With r²SCAN, we obtain for the Si-on-Si0.75Ge0.25(001) heterojunction with Zn incorporated on an interfacial Ge or Si lattice site (0.83·10¹⁴ at./cm²) (remark: the alloy is an ordered stand-in) a segregation energy (from the interior of Si0.75Ge0.25) of 0.01 eV and a segregation energy (from the interior of Si) of -0.22 eV.
Calculations on interfacial germanium impurity on silicon lattice sites, Ti5Si3(0001) on Si(111) (1.95·10¹⁴ at./cm²) with HSE (remark: another sort of site lies lower; the contact is strongly strained; an idealized interface; the same calculation in r2SCAN failed its lab check) yield a segregation energy (from the interior of Si) of -0.11 eV, a segregation energy (from the interior of Ti5Si3) of -0.15 eV and a partition energy (inside Ti5Si3 less inside Si) of 0.04 eV.
With r²SCAN, we obtain for Zr substituting for Ni at the NiSi2(110)/Si(110) interface (0.8·10¹⁴ at./cm²) (remark: another sort of site lies lower; an idealized interface; this method failed its lab check) a segregation energy (from the interior of NiSi2) of -1.40 eV and a shift of the electron barrier (doped less clean) of -0.07 eV.
Calculations on Zr in place of Pt at the interface of PtSi(001) on Si(001) (0.84×10¹⁴ per cm²) with r²SCAN (remark: an idealized interface; this method failed its lab check) yield a segregation energy (from the interior of PtSi) of -1.61 eV.
With HSE, we obtain for N_Si substitutional defect at the Si(001)-SiO2 interface, rough-interface model (1.69·10¹⁴ at./cm²) (remark: another sort of site lies lower; the reference site may not be converged; a lone dopant may differ; an idealized interface; this method failed its lab check) a segregation energy (from the interior of Si) of -1.82 eV.
Calculations on interstitially incorporated H at the boundary between C49-TiSi2(021) and the Si(110) substrate (0.6·10¹⁴ at./cm²) with r²SCAN (remark: the contact is strongly strained; an idealized interface; this method failed its lab check) yield a segregation energy (from the interior of Si) of -1.70 eV and a segregation energy (from the interior of C49-TiSi2) of -1.03 eV.
Calculations on Ti in place of Ni at the interface of NiSi(010) on Si(001) (1.69×10¹⁴ per cm²) with HSE (remark: another sort of site lies lower; an idealized interface; the same calculation in r2SCAN failed its lab check) yield a segregation energy (from the interior of NiSi) of -1.09 eV and a shift of the electron barrier (doped less clean) of 0.03 eV.
With HSE, we obtain for tungsten substitution for titanium at the TiSi(111)/Si(001) interface (1.12·10¹⁴ at./cm²) (remark: an idealized interface; the same calculation in r2SCAN failed its lab check) a segregation energy (from the interior of TiSi) of -0.50 eV and a shift of the electron barrier (doped less clean) of -0.08 eV.